With r²SCAN, we obtain for Sc2ZrCo in Cmcm an enthalpy of formation of -0.12 eV/atom.
With r²SCAN, we obtain for KPt$_{5}$ in P6/mmm, #191 an enthalpy of formation of -0.13 eV/atom.